First-principles data

Hf₂IMgN₃ (space group P4/mmm, tetragonal), (110) surface, 11.2 Å slab
functional: LDA
remark: doubtful: it includes the strain energy of another functional's geometry
surface energy per unit area: 1.09 J/m^2

delafossite CuInO2 (space group R-3m), (11-20) surface, 5.0 Å film
functional: PET-MAD-S 1.6 (machine-learned potential)
surface energy per unit area: 1.13 J/m^2

Ga₂InN₃ (space group Cm, monoclinic), (010) surface, 10.0 Å slab
functional: PBE+D3(BJ)
remark: doubtful: it includes the strain energy of another functional's geometry
surface energy per unit area: 1.77 J/m^2

CuNi₂Sn (space group Ama2, orthorhombic), (100) surface, 6.4 Å slab
functional: PET-OMat-S (machine-learned potential)
surface energy per unit area: 1.20 J/m^2

rock-salt yttrium bismuthide (space group Fm-3m, cubic), (110) surface, 11.0 Å slab
functional: GGA-PBEsol
surface energy per unit area: 1.07 J/m^2

galena (PbS) (space group Fm-3m), (110) surface, 12.5 Å film
functional: PET-MAD-S 1.6 (machine-learned potential)
surface energy per unit area: 0.32 J/m^2

CoRu (space group R-3m, rhombohedral), (11-20) surface, 6.5 Å slab
functional: GGA-PBEsol
remark: not the ground state
surface energy per unit area: 2.98 J/m^2

MgCdZnTe3 (space group P3m1), (11-20) surface, 6.8 Å film
functional: PET-OMat-S (machine-learned potential)
surface energy per unit area: 0.25 J/m^2

Ni₃Sn₄ (space group C2/m, monoclinic), (001) surface, 5.0 Å slab
functional: PET-OMat-S (machine-learned potential)
surface energy per unit area: 0.79 J/m^2

Rh2O3 (space group R-3c), (0001) surface, 4.7 Å film
functional: RPBE
remark: doubtful: it includes the strain energy of another functional's geometry
surface energy per unit area: 0.93 J/m^2

thallium monoselenide (TlSe) (space group I4/mcm, tetragonal), (101) surface, 7.8 Å slab
functional: LDA
surface energy per unit area: 0.50 J/m^2

AlGeHSr (space group P3m1, trigonal), (11-20) surface, 4.2 Å slab
functional: PET-OMAD-S (machine-learned potential)
surface energy per unit area: 0.96 J/m^2

Al₂InN₂P (space group P3m1, trigonal), (11-20) surface, 3.5 Å slab
functional: PET-MAD-S 1.6 (machine-learned potential)
surface energy per unit area: 0.74 J/m^2

FeNi (space group P-6m2, hexagonal), (11-20) surface, 7.4 Å slab
functional: GGA-PBEsol
surface energy per unit area: 2.63 J/m^2

Cd₂IP (space group P3m1, trigonal), (11-20) surface, 4.3 Å slab
functional: GGA-PBE
remark: doubtful: it includes the strain energy of another functional's geometry
surface energy per unit area: 0.22 J/m^2

CaB6 (space group Pm-3m), (110) surface, 11.7 Å film
functional: rSCAN
remark: doubtful: it includes the strain energy of another functional's geometry
surface energy per unit area: 3.14 J/m^2